Zn2In4SeS7 in Pm, No. 6 / r²SCAN+D3(BJ) (remark: doubtful: it includes the strain energy of another functional's geometry) / alloy formation enthalpy from the R3m parent compounds ZnIn2S4 and ZnIn2Se4 -1.347 meV/atom